amorphous In-Ga-O with In:Ga = 1:2, O atom (bonded to 1 In and 2 Ga; 3.06 Å from the defect) at an O vacancy (charge +2; the missing O was bonded to 2 Ga; nearest metals Ga at 1.9 Å, Ga at 2.7 Å, Ga at 2.8 Å, In at 2.8 Å and Ga at 3.1 Å) by r2SCAN (remark: not checked against measurements; a learned potential made the glass; without the cell's charged background, about 0.2 eV higher per unit of positive charge; with the core hole its sign may differ) -> initial-state chemical shift of the O 1s binding energy from its mean in the defect-free film -0.10 eV, initial-state contribution to the O 1s binding energy shift, referenced to the same atom with no defect present 0.06 eV
a-InGaZnO (In:Ga:Zn = 2:1:3), O atom (bonded to 1 In and 3 Zn; 2.74 Å from the defect) at interstitial H (charge -1; as H on metal; nearest metals Ga at 1.6 Å, In at 1.9 Å, Zn at 2.7 Å, Zn at 3.0 Å and Ga at 3.2 Å) by r2SCAN (remark: not checked against measurements; a learned potential made the glass; usually not the lowest form at this charge; without the cell's charged background, about 0.2 eV higher per unit of positive charge; with the core hole its sign may differ) -> initial-state chemical shift of the O 1s binding energy from its mean in the defect-free film -0.01 eV, initial-state contribution to the O 1s binding energy shift, referenced to the same atom with no defect present -0.18 eV
a-InGaZnO (In:Ga:Zn = 2:3:1), O atom (bonded to 3 In; 3.59 Å from the defect) at an O vacancy with one H 2.9 Å away (charge -1; as H on metal; the missing O was bonded to 1 In and 2 Ga; the metals nearest to the vacant site are Ga at 1.4 Å, Ga at 1.6 Å, In at 2.2 Å, Ga at 2.8 Å and Ga at 3.5 Å) by r2SCAN (remark: not checked against measurements; a learned potential made the glass; metals trap two of the electrons, and in HSE06 such forms are almost never as stable as charge +1; without the cell's charged background, about 0.2 eV higher per unit of positive charge; with the core hole its sign may differ) -> initial-state chemical shift of the O 1s binding energy from its mean in the defect-free film -0.52 eV, initial-state contribution to the O 1s binding energy shift, referenced to the same atom with no defect present -0.08 eV
amorphous In-Zn oxide (In:Zn = 1:5), O atom (bonded to 1 In and 3 Zn; 3.98 Å from the defect) at interstitial H (charge -1; as H on metal; nearest metals In at 1.8 Å, Zn at 1.8 Å, Zn at 2.8 Å, Zn at 2.9 Å and Zn at 3.0 Å) by r2SCAN (remark: not checked against measurements; a learned potential made the glass; usually not the lowest form at this charge; without the cell's charged background, about 0.2 eV higher per unit of positive charge; with the core hole its sign may differ) -> initial-state chemical shift of the O 1s binding energy from its mean in the defect-free film -0.07 eV, initial-state contribution to the O 1s binding energy shift, referenced to the same atom with no defect present -0.16 eV
amorphous Ga-Zn oxide (Ga:Zn = 1:1), O atom (bonded to 2 Ga and 1 Zn; 2.67 Å from the defect) at an O vacancy (charge 0; the missing O was bonded to 1 Ga and 3 Zn; nearest metals Zn at 1.5 Å, Zn at 1.6 Å, Zn at 1.9 Å, Ga at 1.9 Å and Zn at 3.7 Å) by r2SCAN (remark: not checked against measurements; a learned potential made the glass; with the core hole its sign may differ) -> initial-state chemical shift of the O 1s binding energy from its mean in the defect-free film -0.41 eV, initial-state contribution to the O 1s binding energy shift, referenced to the same atom with no defect present 0.33 eV
amorphous In-Ga-Zn oxide (In:Ga:Zn = 1:4:1), O atom (bonded to 3 Ga; 3.99 Å from the defect) at an O vacancy (charge +2; the missing O was bonded to 3 Ga; nearest metals Ga at 1.6 Å, Ga at 2.3 Å, Ga at 3.0 Å, Ga at 3.2 Å and Ga at 3.3 Å) by r2SCAN (remark: not checked against measurements; a learned potential made the glass; includes a lasting rearrangement of the glass; without the cell's charged background, about 0.2 eV higher per unit of positive charge; with the core hole its sign may differ) -> initial-state chemical shift of the O 1s binding energy from its mean in the defect-free film -0.02 eV, initial-state contribution to the O 1s binding energy shift, referenced to the same atom with no defect present 0.01 eV
a-InGaZnO (In:Ga:Zn = 3:2:1), O atom (bonded to 1 Ga and 3 Zn; 3.34 Å from the defect) at an O vacancy (charge +2; the missing O was bonded to 1 In and 2 Ga; nearest metals Ga at 1.7 Å, In at 2.3 Å, Ga at 2.9 Å, Ga at 3.0 Å and In at 3.5 Å) by r2SCAN (remark: not checked against measurements; a learned potential made the glass; without the cell's charged background, about 0.2 eV higher per unit of positive charge; with the core hole its sign may differ) -> initial-state chemical shift of the O 1s binding energy from its mean in the defect-free film 0.19 eV, initial-state contribution to the O 1s binding energy shift, referenced to the same atom with no defect present -0.11 eV
amorphous In-Ga oxide (In:Ga = 1:5), O atom (neighbours Ga at 1.84 Å (which has 4 O), Ga at 1.85 Å (4 O), Ga at 1.97 Å (5 O); 2.57 Å from the defect) at an O vacancy holding one H (charge +1; as H on metal; the missing O was bonded to 3 Ga; nearest metals Ga at 2.0 Å, Ga at 2.1 Å, Ga at 2.2 Å, In at 3.5 Å and In at 3.7 Å) by r2SCAN (remark: not checked against measurements; a learned potential made the glass; without the cell's charged background, about 0.2 eV higher per unit of positive charge; with the core hole its sign may differ) -> initial-state chemical shift of the O 1s binding energy from its mean in the defect-free film 0.49 eV, initial-state contribution to the O 1s binding energy shift, referenced to the same atom with no defect present 0.61 eV
amorphous Ga-Zn-O with Ga:Zn = 1:5, O atom (bonded to 1 Ga and 2 Zn; 2.43 Å from the defect) at an O vacancy (charge +2; the missing O was bonded to 4 Zn; nearest metals Zn at 2.0 Å, Zn at 2.2 Å, Zn at 2.6 Å, Zn at 2.9 Å and Zn at 3.3 Å) by r2SCAN (remark: not checked against measurements; a learned potential made the glass; without the cell's charged background, about 0.2 eV higher per unit of positive charge; with the core hole its sign may differ) -> initial-state chemical shift of the O 1s binding energy from its mean in the defect-free film -0.03 eV, initial-state contribution to the O 1s binding energy shift, referenced to the same atom with no defect present 0.60 eV
amorphous Ga-Zn-O with Ga:Zn = 2:1, O atom (bonded to 2 Ga and 1 Zn; to 2 Ga without the defect; 3.61 Å from the defect) at an O vacancy holding two H (charge +2; as one H on metal and a hydroxyl; the missing O was bonded to 2 Ga and 1 Zn; nearest metals Ga at 1.8 Å, Ga at 1.9 Å, Zn at 3.2 Å, Ga at 3.4 Å and Ga at 3.5 Å) by r2SCAN (remark: not checked against measurements; a learned potential made the glass; without the cell's charged background, about 0.2 eV higher per unit of positive charge; with the core hole its sign may differ) -> initial-state chemical shift of the O 1s binding energy from its mean in the defect-free film 0.12 eV, initial-state contribution to the O 1s binding energy shift, referenced to the same atom with no defect present 0.43 eV
a-InGaZnO (In:Ga:Zn = 2:1:2), O atom (bonded to 2 Ga and 2 Zn; 3.08 Å from the defect) at an O vacancy (charge +2; the missing O was bonded to 2 In and 1 Zn; nearest metals In at 2.2 Å, In at 2.3 Å, Zn at 2.5 Å, Zn at 2.9 Å and Ga at 3.5 Å) by r2SCAN (remark: not checked against measurements; a learned potential made the glass; without the cell's charged background, about 0.2 eV higher per unit of positive charge; with the core hole its sign may differ) -> initial-state chemical shift of the O 1s binding energy from its mean in the defect-free film 0.78 eV, initial-state contribution to the O 1s binding energy shift, referenced to the same atom with no defect present 0.31 eV
amorphous Ga-Zn-O with Ga:Zn = 5:1, O atom (bonded to 3 Ga; 3.24 Å from the defect) at an O vacancy with one H 2.1 Å away (charge -1; as H on metal; the missing O was bonded to 3 Ga; the metals nearest to the vacant site are Ga at 1.5 Å, Ga at 1.6 Å, Ga at 2.1 Å, Ga at 3.2 Å and Zn at 3.3 Å) by r2SCAN (remark: not checked against measurements; a learned potential made the glass; metals trap two of the electrons; without the cell's charged background, about 0.2 eV higher per unit of positive charge; with the core hole its sign may differ) -> initial-state chemical shift of the O 1s binding energy from its mean in the defect-free film 0.41 eV, initial-state contribution to the O 1s binding energy shift, referenced to the same atom with no defect present -0.33 eV